Compound  Symmetry  System  Method  Remark  Result
Zr6CN3  R3  S substituting for N (site 1 of 3), 1 in 9  DFT (LDA)  -  D(E) averaged from about 0.4 eV below to about 0.4 eV above E_F 0.524 states/eV per atom
Ga₇ZnPt₄Li₄  Amm2, #38  middle pair  DFT-PBEsol  doubtful  D(E) averaged from about 0.4 eV below to about 0.4 eV above E_F 0.246 states/eV per atom; energy of the pair relative to the two isolated defects 0.005 eV
Ti₃CN₂  P3̄m1, #164  -  DFT (LDA)  -  D(E) averaged from about 0.4 eV below to about 0.4 eV above E_F 0.374 states/eV per atom
Y₂MgGe₂  P4/mbm, #127  neutral Y-site vacancy, 30-atom cell  DFT-PBE  -  D(E) averaged from about 0.4 eV below to about 0.4 eV above E_F 0.407 states/eV per atom
A15 CoV₃  -  -  DFT-PBE  -  D(E) averaged from about 0.4 eV below to about 0.4 eV above E_F 1.028 states/eV per atom
Nb₂Ti₃CN₄  Cm, #8  Bi at the Nb position (next to 2 C and 4 N), 1 in 6  DFT-r2SCAN  -  D(E) averaged from about 0.4 eV below to about 0.4 eV above E_F 0.371 states/eV per atom
Al₃GaIn₂As₆  C2/m, #12  neutral In-site vacancy, 36-atom cell  DFT-r2SCAN  -  D(E) averaged from about 0.4 eV below to about 0.4 eV above E_F 0.333 states/eV per atom
Sn₃SiC₄  P3m1, #156  -  DFT-PBEsol  -  D(E) averaged from about 0.4 eV below to about 0.4 eV above E_F 0.216 states/eV per atom
GeSi₃  R3̄, #148  In at the Ge position, 1 in 8  TPSS  -  D(E) averaged from about 0.4 eV below to about 0.4 eV above E_F 0.150 states/eV per atom
La₄Sb₃  I4̄3d, #220  In at the Sb position, 1 in 12  DFT-PBEsol  -  D(E) averaged from about 0.4 eV below to about 0.4 eV above E_F 0.899 states/eV per atom
CdMg₂PI₂Cl  P4/mmm, #123  -  DFT-PBE  doubtful  D(E) averaged from about 0.4 eV below to about 0.4 eV above E_F 0.088 states/eV per atom
MoTaN₂  P6₃/mmc, #194  neutral N-site vacancy, 32-atom cell  DFT-PBE  -  D(E) averaged from about 0.4 eV below to about 0.4 eV above E_F 0.320 states/eV per atom